DFT results

Q: What does DFT-r2SCAN give for Cs3CuGe4 (Cmcm)?
A: The ρ is 4.37 g/cm³, the energy relative to competing phases is 97 meV per atom and the cohesion energy is 2.85 eV atom⁻¹.

Q: What does DFT-r2SCAN give for BaO₈Tl₄V₂ (I422)?
A: The ρ is 6.60 g/cm³, the energy relative to competing phases is 165 meV per atom and the cohesion energy is 4.77 eV atom⁻¹.

Q: What does DFT-r2SCAN give for HgP₂Tl₄ (R-3m)?
A: The ρ is 8.54 g/cm³, the energy relative to competing phases is 172 meV per atom, the cohesion energy is 2.08 eV atom⁻¹ and the N(EF) is 0.08 per eV per atom.

Task: estimate the r2SCAN+rVV10 result for InOBr (Pmmn).
Answer: ρ 5.49 g/cm³, energy relative to competing phases -2 meV per atom and cohesion energy 3.84 eV atom⁻¹

Task: estimate the DFT-r2SCAN result for Ba₂GaTl₃ (P2/m).
Answer: ρ 8.19 g/cm³, energy relative to competing phases 38 meV per atom, cohesion energy 2.69 eV atom⁻¹ and N(EF) 0.23 per eV per atom

Task: estimate the r2SCAN+rVV10 result for AgS₂Tm (I4₁md).
Answer: ρ 6.76 g/cm³ and energy relative to competing phases 14 meV per atom

Task: estimate the DFT-r2SCAN result for CuOPTh (P4/nmm).
Answer: ρ 9.04 g/cm³, energy relative to competing phases -47 meV per atom, cohesion energy 6.20 eV atom⁻¹ and N(EF) 0.03 per eV per atom

Task: estimate the DFT-PBEsol result for Pd₂Si₂Y (I4/mmm).
Answer: ρ 7.15 g/cm³ and N(EF) 0.47 per eV per atom